DFT results

| formula | symmetry | system | theory | remark | result |
|---|---|---|---|---|---|
| Cs5RbCl6 | P-3m1, no. 164 | substitutional sulfur impurity at the chlorine site (site 3 of 3), 1 of 18 replaced | PBEsol | - | lattice constant a 4.829 Å; lattice constant c 23.82 Å; mean distance from the doped site to its 6 nearest neighbours 3.484 Å; change in volume per atom 0.272 % |
| Ga2AlP2Sb | Imm2 | neutral P vacancy (next to 4 Ga), under -2.25% of biaxial strain in the (001) plane ({001} on the underlying tetragonal axes), 30-atom cell, from the pure elements | PW91 | doubtful: it includes the strain energy of another functional's geometry | defect formation energy 2.33 eV |
| B4AlNSb4 | Cm, no. 8 | neutral aluminum antisite on the boron site (site 3 of 4), 30-atom supercell | r2SCAN | - | mean outward shift of the defect site's first shell of neighbours 0.232 Å; largest shift of a host atom 0.255 Å |
| GeTe | - | sheet | PBEsol | - | electron affinity 3.47 eV |
| Li3Mg2 | P-1 | neutral Li-on-Mg antisite, 35-atom cell | PBE | - | mean outward shift of the defect site's first shell of neighbours -0.015 Å; largest shift of a host atom 0.085 Å |
| BaCaSb4 | Pm | Cd substituting for Sb (site 4 of 4), 1 in 16 | PBE | - | lattice constant a 4.805 Å; lattice constant b 4.480 Å; lattice constant c 9.315 Å; mean distance from the doped site to its 2 nearest neighbours 2.948 Å; change in volume per atom -0.266 % |
| In3AlGa2N6 | Cm, no. 8 | - | r2SCAN | - | mean electron mass 0.13 m_e |
| (11-20)-oriented AlIr surface | R-3m, no. 166 | 5.6 Å thick film | LDA | - | work function 4.84 eV |
| TaWN2 | P3m1, no. 156 | - | PBE | - | density of states within about 0.2 eV of the Fermi level 0.742 states/eV per atom; mean Fermi velocity 2.776 10⁵ m/s |
| Ga4Se3S | P3m1, no. 156 | substitutional iron impurity at the gallium site (site 6 of 8), 1 of 24 replaced | PBE+D3(BJ) | - | substitution energy 1.61 eV |
| (100)-oriented InGaAl2N4 surface | I-4, no. 82 | 11.3 Å thick film | r2SCAN+D3(BJ) | - | surface energy 3.10 J/m2 |
| KLaTi2O6 | Amm2, no. 38 | neutral vacancy on the titanium sublattice, 30-atom supercell, referenced to the pure elements | PBE | - | defect formation energy 14.23 eV |